First-principles data

| crystal | symmetry | functional | refr. index | double refraction |
|---|---|---|---|---|
| Zn2Sc3In5Sn2O18 | P3 | r²SCAN, of the electrons alone, at long wavelengths | 2.080 | 0.052 |